DFT results

InGaNSb (space group R3m, no. 160) was studied in PW91, where its softest optical mode frequency at q = 0 (negative if unstable) equals 57.98 cm^-1.

Within vdW-DF-C09, the (1 1 0) Fe2CoNi surface (space group P4/mmm, no. 123) (6.8 Å film) is found to have a work function Φ of 4.55 eV.

Within DFT (r2SCAN), the (11-20) YScAlN3 surface (space group P3m1, no. 156) (4.8 Å film) is found to have a CBM depth below vacuum of 2.56 eV.

A neutral Sb interstitial in In3AsSb2 (space group I-4m2) (30-atom cell, from the pure elements) was studied in SevenNet-l3i5 (machine-learned potential), where its defect formation enthalpy ΔH_f equals 1.81 eV.

A neutral missing Se atom in TaMo3S6Se2 (space group Imm2, no. 44) (24-atom cell) was studied in r2SCAN+rVV10+SOC, where its near-Fermi-level density of states (DOS, window half-width ≈ 0.4 eV) equals 0.273 states/eV per atom.

Within DFT (PBEsol), the (010) surface of MgV2O6 (space group C2/m) (5.2 Å film) is found to have an IP of 7.67 eV.

Within LAK, the (0 1 0) LuSc2N3 surface (space group Immm, no. 71) (4.6 Å film) is found to have a CBM depth below vacuum of 2.29 eV.

the (10-10) L11 PtCu surface (5.5 Å film) was studied in DFT (PBE), where its ⟨d_NN⟩ equals 2.590 Å, its distance between the top and bottom atomic planes of the slab equals 4.582 Å and its separation of the closest pair of atoms equals 2.554 Å.

The (11-20) surface of Cd2PCl (space group P3m1) (6.4 Å film) was studied in DFT (PBE), where its IP equals 5.24 eV.

A neutral missing In atom (4-fold site) in a sheet of In2GaSe4 (28-atom cell) was studied in DFT (PBEsol) (remark: doubtful), where its work function Φ equals 5.10 eV.

CrFeNiCu (space group P4mm, no. 99) was studied in DFT (PBE), where its near-Fermi-level density of states (DOS, window half-width ≈ 0.2 eV) equals 0.983 states/eV per atom, its average band velocity magnitude at E_F equals 2.644 10⁵ m/s, its near-E_F spin polarization equals -24.38 % and its maximum local spin moment equals 2.273 Bohr magnetons.

In3GaSe3S (space group P3m1) was studied in PBE+D3(BJ), where its lattice parameter a equals 3.918 Å and its unit-cell edge length c equals 16.40 Å.